Simulation summary

1. LiGa [Fd-3m], (110) surface: r2SCAN meta-GGA surface energy 0.72 J/m²
2. Ca7Ni12ReO32 [Cm]: r2SCAN+U shear modulus 52 GPa, Young's modulus 136 GPa
3. yttrium bismuth gallium oxide Y₁₇Bi₆GaO₃₆ [P1], (1 0 0) surface plane: r2SCAN meta-GGA (remark: may be polar) surface energy 1.05 J/m²
4. intermetallic Mg₃Pt₄Ga [R3]: r2SCAN meta-GGA bulk modulus 135 GPa
5. intermetallic YPtSn [P6̄2m]: r2SCAN meta-GGA energy of formation -1.18 eV per atom
6. yttrium nickel silicide Y₂Ni₁₂Si₇ [P6̄]: r2SCAN meta-GGA density 6.78 g/cm³, energy above competing phases 12 meV/atom, cohesive energy 5.27 eV/atom, states at Fermi level 0.41 per eV per atom
7. intermetallic Sc₄Rh₂In₅ [P2/m]: r2SCAN meta-GGA energy of formation -0.68 eV per atom
8. potassium tin arsenide KSn₃As₃ [Pnma], start: r²SCAN: GW (G0W0 from r2SCAN) calculated band gap 0.99 eV
9. intermetallic ZrMoAl [Amm2], (0 1 1) surface plane: r2SCAN meta-GGA surface energy 2.18 J/m²
10. Sr₈Bi₁₁SbO₃₈ [P2]: r2SCANh net moment 0.00 μB per atom
11. Cu2HgGeSe2S2 [C2]: r2SCAN meta-GGA shear modulus 27 GPa, Young's modulus 71 GPa
12. lithium tungsten oxide LiWO₃ [R3c], (112̄6) surface plane: r2SCAN meta-GGA surface energy 1.30 J/m²